non-crystalline La2Si2O7, one N2 molecule, at one cell's bottleneck, in a ring of 2 La, 3 Si and 5 O atoms, centred 0.7 Å from the nearest atom of the undisturbed glass, closest contact N to O 2.47 Å; PBE0-D3(BJ) on r2SCAN+rVV10 geometries (remark: not checked against measurements; a learned potential made the glass; bonds of the glass change); overall permeation barrier along the optimal minimum-energy path (MEP) through the glass, referenced to the isolated gas species: 2.43 eV